Formula & Space group & Case & Method & Remark & Result \\
\hline
clean Co(0001) surface & - & reaction [C6H5N]H* + Ru(EtCp)2 → [C6H5N]Ru(EtCp)* + EtCpH (Ru(EtCp)2 = bis(ethylcyclopentadienyl)ruthenium) at a full inhibitor layer of aniline (bound by aniline → C6H6N* + ½ H2; 2.0 per nm²), surface cell area 1.47 nm², p = 10 Pa & transition-state theory on optB88-vdW//r2SCAN+rVV10 & not checked against measurements; with estimated vibrations & log10 of the rate constant from the adsorbed state in s⁻¹ at 250 °C -9.7 \\
gaseous FeI2(CO)4 & - & name: tetracarbonyldiiodoiron & r2SCAN-D4//ωB97X-D3(BJ) & not checked against measurements; probably a little low, as the bonds to iodine come out too short & vertical electron affinity (VEA) 1.83 eV; vertical detachment energy of the anion 3.30 eV \\
FE Hf0.5Zr0.5O2(001) (Pca2_1) between Si-terminated CoSi2(001) plates with no voltage across them & - & 6 cation planes thick, ordered alloy, fluorite-type CoSi2 strained to fit the film, abrupt single-domain model, polarization counted from cubic fluorite, at the interface that the polarization points away from & r2SCAN+rVV10 & not checked against measurements; the electrode is strained by up to 5.1% & distance between the film's outermost cation plane and the first electrode plane 2.85 angstrom; corrugation of the electrode plane nearest the film 0.09 angstrom; area-normalized Bader charge of the adjacent half-electrode 4.18 e/nm²; mean O Bader charge (outermost O sites of the film) -1.50 e; max. height of film O above the film's terminating cation layer 1.22 angstrom \\
silicon-I & - & cobalt substitutional, charge -1, spin 1, about Cs symmetry, nucleus: Co with 4 Si at 2.31 to 2.33 Å, part of the defect and with the most spin & DD-PBE0 on HSE06 geometries & - & local spin population from Voronoi analysis 1.496 electrons \\
baddeleyite-type hafnia & - & tungsten substituting for hafnium complexed with a vacancy on the oxygen sublattice, charge-state-specific ground-state geometry & hybrid DFT (HSE06) & the supercell may bias an open shell's anisotropy; not checked against measurements & algebraically smallest eigenvalue of Pij, the elastic dipole tensor, in the -1 charge state with EF at the valence-band edge (positive if the crystal expands) -6.1 eV; intermediate principal value of the elastic dipole tensor (positive = expansive) for charge state -1, Fermi level at the VBM -1.8 eV; largest elastic dipole eigenvalue at charge -1, Fermi energy at the valence-band maximum (positive if the lattice expands) 3.8 eV \\
aqueous Si(OH)2F-OSiH3 + HF + H3O⁺ reaction (Si–O cleavage, SiO2 cluster model) & - & associative route in 1 M pre-associated etchant with 3 extra explicit solvent waters & ωB97M-V/SMD//B3LYP-D4 & this method missed its lab check & gas-phase electronic component of the free-energy barrier at 25 °C 15.8 kJ mol⁻¹; ΔΔG‡_solv (continuum model, 25 °C) -35.4 kJ mol⁻¹; zero-point component ΔE_ZPE of the Gibbs activation energy at 25 °C 16.1 kJ mol⁻¹; ΔH‡_thermal (25 °C, excl. ZPE) -1.9 kJ mol⁻¹; entropic barrier −TΔS‡ at 25 °C 58.5 kJ mol⁻¹ \\
gas-phase dissociative electron attachment e⁻ + GeHMe3 → GeMe3⁻ + H & - & - & B2GP-PLYP-D3(BJ)//ωB97X-D3(BJ) & not checked against measurements & thermochemical threshold at 0 K 2.41 eV \\
gas-phase reaction WF3Cl3 → WF2Cl3 + F & - & - & PBE0-D3(BJ) & - & length of the W-F bond to the dissociating ligand before dissociation 1.846 angstrom; Wiberg-Mayer bond order to the leaving group (total) 0.77; relaxed bond stiffness (inverse compliance) of the bond being cleaved 453 N/m; Bader charge of the leaving ligand in the reactant -0.59 e; unrelaxed electronic dissociation energy 464 kJ mol⁻¹ \\
Mo(110)/a-SiO2/Mo(110) MIM structure with 1.8 added oxygen atoms per nm² & - & added Cl atom (bonded to 3 Mo at 2.44 to 2.62 Å; 2.0 Å into the amorphous SiO2 from the electrode's outer plane) at Cl on O's site (2.0 Å into the amorphous SiO2 from the electrode's outer plane) in a stack & PBEsol ΔSCF on r2SCAN geometries & atoms' shifts narrowly missed their lab check; one small model of the interface; the stack has a lower, rebuilt form; includes a wider rearrangement of the stack; atoms move off their sites; the oxide's binding energies are probably too high & Cl 2p3/2 binding energy relative to the Fermi level, calibrated to one measured line 199.06 eV \\
second intermediate in the aqueous cleavage of the Si-O bond of Si(OH)F2-OH by HF2⁻ & - & 3 further explicit waters, etchant at 1 mol/L, associative path; at this point: adduct & ωB97M-V/SMD//B3LYP-D4 & - & Wiberg bond index (WBI) for the Si-O bond to the departing group 0.48; net atomic charge of the silicon centre from intrinsic atomic orbitals 1.95 e; IAO charge on the leaving O -0.78 e \\
an isolated pair of neutral Be and Pt atoms & - & lowest electronic state found & scalar-relativistic r2SCAN & - & excitation energy from the lowest to the next electron configuration found at 0.45 Å 0.93 eV; excitation energy from the lowest to the next electron configuration found at 0.8 Å 0.99 eV; excitation energy from the lowest to the next electron configuration found at 0.9 Å 0.38 eV \\
InH(NH3)⁺ formation from gas-phase InH2(NH3) (e⁻ + InH2(NH3) → InH(NH3)⁺ + H + 2e⁻) & - & - & ωB97M-V//ωB97X-D3(BJ) & not checked against measurements & thermochemical threshold at 0 K 8.59 eV \\
barium-doped Hf0.5Zr0.5O2 in the polar Pca2_1 phase, Ba on 3.12% of cation sites with compensating V_O on 1.56% of O sites & - & σ = 0, single SQS configuration, Zr16Hf15BaO63 & DFT (r2SCAN) & not checked against measurements & cell length a 5.288 angstrom; lattice constant b 5.054 angstrom; lattice parameter c 5.107 angstrom \\
In2O3 with an amorphous structure & - & In atom (bonded to 5 O and 1 H; to 4 O without the defect; 2.04 Å from the defect) at interstitial H (charge -1; as H on metal; nearest metals In at 1.9 Å, In at 2.0 Å, In at 2.9 Å, In at 3.1 Å and In at 3.1 Å) & LAK on r2SCAN geometries & such values missed their lab check, which had only other elements; a learned potential made the glass; usually not the lowest form at this charge & quadrupole coupling constant C_Q of ¹¹⁵In -271 MHz \\
slab model of the orthorhombic Pca21 Hf0.5Zr0.5O2 (001) surface (free-standing, 6 cation layers) & - & polar axis c, Hf and Zr in alternate planes, at -3% biaxial strain, with 1 × (OH⁻ added on the positive face and H⁺ added on the negative face) per 25 Å² cell & one-shot HSE06 on r2SCAN+rVV10 orbitals and geometries & not checked against measurements; sensitive to the arrangement of H; the k-mesh can miss a band edge & electron affinity E_vac − EC (bulk EC, surface with positive bound polarization charge) 1.68 eV; electron affinity from the bulk CBM at the negative polar surface 2.31 eV \\
gaseous InMeI2 & - & name: diiodo(methyl)indium & PBE0-D3(BJ)//ωB97X-D3(BJ) & not checked against measurements & ionisation energy (vertical) 8.97 eV; adiabatic ionization energy (AIE) 8.67 eV; AEA 1.75 eV \\
clean Rh(111) surface & - & C atom (bonded to 2 H and O, and to Rh of the surface) of intact adsorbed HCHO, coverage = 1.01/nm2 & r2SCAN+rVV10 & - & C–H bond length 1.10 angstrom; C–O bond length 1.38 angstrom; distance from adsorbate C to the bonded surface Rh atom 2.06 angstrom; height z (z = 0 at the top heavy atom of the adsorbate-free surface) 2.0 angstrom \\
amorphous SiO2 with 4.1 OH per nm² & - & reaction O-H* + Hf(OtBu)4 → O-Hf(OtBu)3* + tBuOH (Hf(OtBu)4 = tetrakis(tert-butoxo)hafnium) at a full inhibitor layer of bis(dimethylamino)dimethylsilane (bound by SiMe2(NMe2)2 + H* → SiC4H12N* + C2H7N; 2.1 per nm²), 1.45 nm² cell & HSE06-D3(BJ)//r2SCAN+rVV10 & not checked against measurements; crowded by its periodic images; one patch of a glass that a learned potential made; the slab has a lower form & activation barrier from the adsorbed state 1.87 eV \\
ScPd & Pm-3m & r2SCAN structure & r2SCAN + Boltzmann transport with a constant relaxation time & this method missed its lab check on Hall coefficients for a constant mean free path & ordinary Hall coefficient for ωcτ ≪ 1 at 295 K (RH < 0 for electrons) -0.374 ×10⁻¹⁰ m³/C \\
interstitial H near the Si3N4/GaN interfaces on both polar faces & - & 5.4 Å into the GaN from interface 2, the N face, (000-1), of GaN against Si3N4, bonded to 1 Ga + 1 N at charge +1, bonded to 3 Ga at charge -1 & hybrid DFT (HSE06) & one site in one model; a metastable level; the H stays a proton, with its electrons on the stack's own atoms; this method missed its lab check & 0/-1 trap level above the GaN valence band edge 1.96 eV; depth of the (0/-1) level below the GaN conduction band minimum 1.25 eV; (0/-1) charge transition level above the a-Si3N4 VBM 1.71 eV; EC − Et (0/-1, a-Si3N4) 2.74 eV \\
gas-phase dissociative ionization e⁻ + OtBu → tBu⁺ + O + 2 e⁻ & - & parent molecule: tert-butoxyl radical & r2SCAN-D4//ωB97X-D3(BJ) & not checked against measurements & thermochemical threshold at 0 K 10.68 eV \\
initially bare cubic TaN(100), after replacing 1.3 N per nm² by O & - & surface unit cell of 0.77 nm² & r2SCAN+rVV10 & a rebuilt layer, which a real surface needn't reach; r2SCAN+rVV10's magnetism here may be an artefact; the starting surface has a lower form & number of back bonds broken in the simulation cell 1 \\
SiCl4(ads) on the mixed Mo–Si termination of tetragonal MoSi2(110) & - & - & detailed balance with unit sticking on r2SCAN+rVV10//rev-vdW-DF2 & the same calculation in rev-vdW-DF2 missed its lab check on binding energies & log10 k_des(200 °C) in s⁻¹ -0.9; log10 k_des(300 °C) in s⁻¹ 1.9; log10 k_des(400 °C) in s⁻¹ 3.9 \\
I atom transfer from adsorbed AlCl2I to the Al-terminated Al3Ti(110) surface, leaving AlCl2* & - & - & rev-vdW-DF2 & this method puts whole depositions too far uphill & ΔE of reaction with adsorbates at infinite separation 0.07 eV \\
missing O atom with 2 F atoms added, near the boundary of amorphous Al2O3 on amorphous InGaZn4O7 & - & 6.4 Å from interface 1 on the amorphous InGaZn4O7 side & HISS & one site in one model; shallow levels aren't counted & stable charge state across the a-InGaZn4O7 band gap 0.00 e \\
H2O/θ-CuAl2(001) (Al-terminated) & - & - & rev-vdW-DF2 & - & nearest-neighbour O_ads–Al_surf distance 2.03 angstrom; longest O-H bond length in the adsorbate 1.00 angstrom \\
vapor-phase oxidative addition (OA) step CuI + HCl → CuHClI & - & - & CCSD(T)//ωB97X-D3(BJ) & the same calculation in ωB97M-V missed its lab check on transition metals' reaction enthalpies; a large T1 diagnostic; a species has a lower, rearranged form; the path may end in a higher isomer of the product; a species is a high-lying triplet, not what would really form & enthalpy of reaction at 298 K 163.7 kJ mol⁻¹ \\
HF + Sn(OH)3(OIn(OH)2(H2O)) → InF(OH)2(H2O) + Sn(OH)4 (in water) & - & 1 molar in pure water, molecules treated as undissociated, explicit solvent omitted & PBE0-D3(BJ)/SMD//B3LYP-D4 & checked against only a few measurements; the continuum hydrates HF too weakly & G(products) − G(reactants) at 25 °C -39.4 kJ mol⁻¹ \\
the reaction CH2CN* → CH2* + CN* on Al/Co-terminated CoAl(110) & - & - & rev-vdW-DF2 & - & length of the breaking C-C bond at the TS 1.83 angstrom; ν_imag of the transition state (magnitude, slab frozen) 468 cm-1; q_ads(TS), net Bader charge -1.44 e; ΔZPE‡ (forward) -0.08 eV \\
gaseous C2H5Cl & - & name: chloroethane & ωB97M-V//ωB97X-D3(BJ) & - & ionisation energy (vertical) 11.00 eV; adiabatic ionization energy (AIE) 10.81 eV \\
the reaction Ti(N(CH3)2)* + H* → Ti* + HN(CH3)2* on Si-terminated TiSi(210) (axes b < c < a) & - & - & rev-vdW-DF2 & the saddle is only one stage's, and another may be higher; DFT didn't follow the whole path & TS Ti···N distance (bond cleavage) 2.38 angstrom; transition-state N–H distance for the bond being formed 1.40 angstrom; ν_imag of the transition state (magnitude, slab frozen) 1025 cm-1; q_ads(TS), net Bader charge 0.47 e; ΔZPE‡ (forward) 0.01 eV \\
Si0.5Ge0.5(100) 2×1 with a single Cl bonded to each dimer atom & - & etch step (*Ge)GeCl3 + Cl(g) → *Ge• + GeCl4(g) (Cl• breaking the last Ge-Ge back bond; once the site has reacted with 2 Cl2), one Ge at the site starts with bonds of 2.17, 2.17 and 2.18 Å to Cl and 2.57 Å to another Ge, simulation cell of 1.22 nm² & HSE06-D3(BJ)//r2SCAN+rVV10 with a ωB97M-V cluster correction & r2SCAN+rVV10 missed its lab check on barriers; a lower path may exist; includes the strain of a crowded layer; one random arrangement of the alloy; semilocal DFT tends to lower or remove radicals' barriers & activation energy from the adsorbed state 0.56 eV; effective barrier including desorption, defined as the largest rise from any state to a later state 0.56 eV \\